Simulation summary

step in which adsorbed Ni(C2H5)Cl and adsorbed H react to give adsorbed NiCl and adsorbed C2H6 on Al/Ni-terminated NiAl(110) by RPBE//rev-vdW-DF2 (remark: the saddle is only one stage's, and another may be higher; DFT didn't follow the whole path) => activation barrier with respect to the separately adsorbed reactants 0.29 eV
reaction hfac* + HI* → Hhfac* + I* on Rh(111), Hhfac: hexafluoroacetylacetone (enol), hfac: hexafluoroacetylacetonate by r2SCAN+rVV10//rev-vdW-DF2 (remark: the same calculation in rev-vdW-DF2 missed its lab check; a lower minimum lies just before the saddle; the slab's lower magnetic state isn't used; the top lies below the separated reactants or products) => activation barrier with respect to the separately adsorbed reactants -0.15 eV